transition-state theory on HSE06-D3(BJ)//r2SCAN+rVV10 gives the reaction O-H* + MoOCl4 → O-MoOCl3* + HCl at a full inhibitor layer of butylphosphonic acid (bound by BuPO3H2 + OH* → PC4H10O3* + H2O; 5.4 per nm²) on amorphous Al2O3 surface with an OH density of 7.2 nm⁻² (1.11 nm² cell, gas at 10 Pa) (remark: not checked against measurements; from a constrained structure, not a true saddle; one patch of a glass that a learned potential made; the reference layer relaxed to a lower form; the slab has a lower form; with estimated vibrations) a log10 of the first-order rate constant for reaction of the adsorbed species, in s⁻¹, at 400 °C of -56.4.
transition-state theory on ωB97M-V//PBE0-D3(BJ) gives the gas-phase reaction SiH(NMe2)3 + NH3 → Si(NH2)(NMe2)3 + H2 (remark: not checked against measurements; the barrier from the reactants' complex may be much higher) a log10 of the rate per molecule in s⁻¹ at a co-reactant partial pressure of 100 Pa and 200 °C of -16.8, a log10 of the rate per molecule in s⁻¹ at a co-reactant partial pressure of 100 Pa and 300 °C of -13.5 and a log10 of the rate per molecule in s⁻¹ at a co-reactant partial pressure of 100 Pa and 400 °C of -11.1.
r2SCAN+rVV10//rev-vdW-DF2 predicts that Cu(111) with adsorbed CH3NCH2O (remark: the same calculation in rev-vdW-DF2 missed its lab check) has a formation energy relative to CH4(g), NH3(g), H2O(g) and H2(g) of 2.72 eV.
PBEsol ΔSCF on HSE06 geometries predicts that a Zn atom (bonded to 3 O at 1.84 to 2.00 Å; 0.5 Å into the amorphous InGaZnO4 from the interface) in a stack of all-amorphous HfO2-on-InGaZnO4 stack (remark: atoms' shifts narrowly missed their lab check; one small model of the interface) has a Zn 2p binding energy shift relative to the average inside the amorphous InGaZnO4 of -0.33 eV, a Zn 2p XPS shift (initial-state part, referenced to the average peak position inside the amorphous InGaZnO4 film) of -0.18 eV and a total minus initial-state Zn 2p core-level shift (both relative to the mean line inside the amorphous InGaZnO4) of -0.15 eV.
optB88-vdW//r2SCAN+rVV10 gives the reaction Ge2H6 → GeH2(GeH3)* + H* on bare Si0.5Ge0.5(100), with buckled dimers (p(2×2)) (1.22 nm² cell) (remark: r2SCAN+rVV10 missed its lab check on barriers; a lower path may exist; one random arrangement of the alloy) an activation energy Ea referenced to the adsorbed state of 0.30 eV and a transition-state energy relative to the separated reactants of -0.39 eV.
r2SCAN meta-GGA gives an O atom (bonded to 2 Ga and 1 Zn at 1.82 to 1.99 Å) in InGaZnO4 quenched into the amorphous state at 270 K ps⁻¹ (defect-free, quenched sample 8) (remark: such values missed their lab check; a learned potential made the glass) a NQCC C_Q for ¹⁷O of 4.60 MHz and an EFG asymmetry parameter η of 0.85.
scalar-relativistic r2SCAN gives the Si + Ta system (two neutral atoms in free space) (lowest electronic state found, spin-unrestricted) an expectation value of the S² operator with the atoms 1.2 Å apart of 3.76, an expectation value of the S² operator with the atoms 1.3 Å apart of 3.76, an expectation value of the S² operator with the atoms 1.4 Å apart of 3.77, an expectation value of the S² operator with the atoms 1.5 Å apart of 3.77, an expectation value of the S² operator with the atoms 1.6 Å apart of 3.77 and an expectation value of the S² operator with the atoms 1.8 Å apart of 3.78.
B2GP-PLYP-D3(BJ)//ωB97X-D3(BJ) predicts that the gas-phase dissociative electron attachment e⁻ + AlMe2(NMe2) → AlMe2 + NMe2⁻ (remark: not checked against measurements) has a minimum energy thermochemically required for the reaction at 0 K of 3.61 eV.
a collision-limit estimate on PBE0-D3(BJ) gives the gas-phase reaction PbH2 → PbH + H (remark: not checked against measurements; spin-orbit coupling is treated only roughly) a maximum possible log10 k∞ at 200 °C, k∞ in s⁻¹ of -6.6, a maximum possible log10 k∞ at 300 °C, k∞ in s⁻¹ of -2.7 and a maximum possible log10 k∞ at 400 °C, k∞ in s⁻¹ of 0.0.
HSE06-D3(BJ) on r2SCAN+rVV10 geometries gives a 4-layer stack of H-MoTe2 in AbA BaB AcA CaC stacking (sites lettered from the bottom, anions in capitals) (remark: not checked against measurements) an electrostatic potential step Δφ across the slab (vacuum above minus below) of -52.4 mV and an out-of-plane dipole moment per unit area P_2D (positive upward) of -0.464 pC/m.
r2SCAN+rVV10 gives wurtzite GaN with Mg on 4.17% of the cation sites and Nb on 2.08% of the cation sites (stress-free, one quasi-random Ga45Mg2NbN48 cell) (remark: this method missed its lab check) an ε∞ (E ⊥ c) of 5.46 and an electronic dielectric constant along [0001] of 5.65.
RPBE predicts that Pt_1 on Ta(110) (remark: the same calculation in r2SCAN+rVV10 missed its lab check on barriers) has an Ea for hopping along the fast-diffusion direction of 0.610 eV.